Computed values

At the r2SCAN meta-GGA level, NaBa3RuO6 (space group R-3c) shows a mean atomic spin moment of ruthenium including its induced spin density of 3 μ_B.
At the r2SCAN+rVV10 shifted to the HSE06 gap level, KBiTe<sub>2</sub> (space group R-3m) shows an ordinary refractive index at 589 nm of 5.15 and a real part of the refractive index for E ∥ c at 589 nm of 3.78.
At the r2SCAN+rVV10 shifted to the HSE06 gap level, Ho(NO<sub>3</sub>)<sub>3</sub> (space group P2<sub>1</sub>/c) shows a RI (long-wavelength limit) of 1.70, an electronic contribution to the dielectric constant of 2.89, a 589 nm refractive index of 1.73, an optical birefringence (λ → ∞) of 0.125, a Δn at 589 nm of 0.134 and an Abbe number V<sub>d</sub> of 39.
According to r2SCAN meta-GGA, ZrRhAl (space group Pnma) has a worst-axis resistivity scaling figure of merit ρ<sub>0</sub> × λ of 25.9 ×10⁻¹⁶ Ω m².
According to r2SCAN meta-GGA, VNi<sub>6</sub>Zn<sub>5</sub> (space group Cmmm) has a theoretical energy band gap of 0.0 eV.
According to r2SCAN meta-GGA, Zr<sub>3</sub>Ru<sub>2</sub>RhGa<sub>3</sub> (space group P-62m) has a bare intraband plasma frequency ħω_p of 3.31 eV, a minimum unscreened ħω_p over polarizations of 2.83 eV, a lowest plasmon energy of 16.75 eV, a solar absorptance at zero transmittance of 45 %, a VLT (10 nm film) of 19 % and a width of the hyperbolic frequency range of 0.00 eV.
At the r2SCAN meta-GGA level, CaZn2Al2 (space group I4/mmm) shows an electric field gradient V<sub>zz</sub> at Ca of 1.20 ×10²¹ V/m², a (V<sub>xx</sub> − V<sub>yy</sub>)/V<sub>zz</sub> at the Ca site of 0.00, a magnitude of the Ca quadrupole coupling constant of 1.18 MHz, a highest nuclear quadrupole resonance frequency of calcium of 0.254 MHz, an electric field gradient V<sub>zz</sub> at Zn of -2.55 ×10²¹ V/m² and a (V<sub>xx</sub> − V<sub>yy</sub>)/V<sub>zz</sub> at the Zn site of 0.00.
At the r2SCAN+rVV10 level, ZnIn<sub>2</sub>TeS<sub>3</sub> (space group P1) shows an average Zn Bader charge of 0.86 e, an average In Bader charge of 1.19 e, an average Te Bader charge of -0.48 e and an average S Bader charge of -0.92 e.
At the r2SCAN meta-GGA level, tellurium(VI) oxide (space group R-3c) shows an elastic stiffness constant C<sub>11</sub> of 231 GPa, an elastic stiffness constant C<sub>12</sub> of -20.7 GPa, an elastic stiffness constant C<sub>13</sub> of 92.0 GPa, an elastic stiffness constant C<sub>33</sub> of 299 GPa, an elastic stiffness constant C<sub>44</sub> of 184 GPa and an elastic stiffness constant C<sub>14</sub> of -81.6 GPa.
At the r2SCAN meta-GGA level, La<sub>2</sub>CuZn<sub>4</sub>Ga<sub>3</sub> (space group P-4m2) shows an elastic stiffness constant C<sub>11</sub> of 154 GPa, an elastic stiffness constant C<sub>12</sub> of 30.2 GPa, an elastic stiffness constant C<sub>13</sub> of 62.4 GPa, an elastic stiffness constant C<sub>33</sub> of 121 GPa, an elastic stiffness constant C<sub>44</sub> of 50.9 GPa and an elastic stiffness constant C<sub>66</sub> of 40.5 GPa.
At the r2SCAN meta-GGA level, Hf<sub>2</sub>Co<sub>5</sub>AlB<sub>2</sub> (space group P4/mbm) shows a nearest-neighbour Co–B distance of 2.08 Å, a nearest-neighbour Hf–B distance of 2.51 Å and a nearest-neighbour Co–Al distance of 2.52 Å.
According to HSE06 hybrid DFT, C<sub>12</sub>H<sub>12</sub>I<sub>2</sub>N<sub>2</sub>Zn (space group C2/c) has a theoretical lowest direct bandgap of 3.33 eV, a theoretical fundamental gap including spin–orbit effects of 3.11 eV and a theoretical direct band gap with SOC of 3.11 eV.
At the r2SCAN meta-GGA level, CaSc<sub>2</sub>Ga<sub>4</sub> (space group Immm) shows a L* value of 72, an a* value of 5, a CIE 1976 b* coordinate of 3 and a chroma (C*<sub>ab</sub>) of 5.
At the r2SCAN shifted to the HSE06 gap+SOC level, WTe2 (space group P-6m2) shows an ordinary refractive index at 589 nm of 4.40 and a real part of the refractive index for E ∥ c at 589 nm of 3.63.
At the r2SCAN meta-GGA level, Rb<sub>2</sub>SrMgH<sub>6</sub> (space group Fm-3m) shows a highest nuclear quadrupole resonance frequency of hydrogen of 0.023 MHz.
At the r2SCAN meta-GGA level, BaLaPd<sub>8</sub>B<sub>2</sub> (space group P6/mmm) shows a position of the reflectivity dip of 720 nm and a reflectivity at the dip wavelength of 48 %.